crystal, space group, case, method, result
Ru2Si, "C2/m, monoclinic", "(001) surface plane, 10.8 Å thick layer", r2SCAN+rVV10, computed VBM–CBM gap 0.00 eV
ZnBi2O4, "C2/m, monoclinic", "(010) surface plane, 8.5 Å thick layer", PBEsol+D3(BJ), ionization potential (IP) 5.16 eV
In2AlAs3, "C2, monoclinic", "(100) surface plane, 12.6 Å thick layer", DFT-r2SCAN, E_vac − E_CBM 3.99 eV
Ti4GeC2Bi, "P-6m2, hexagonal", -, PBEsol+DMFT, max. long-lived d moment (PM state) 0.086 μB; maximum instantaneous local moment of a d shell 1.586 μB; quasiparticle mass enhancement 1/Z 1.120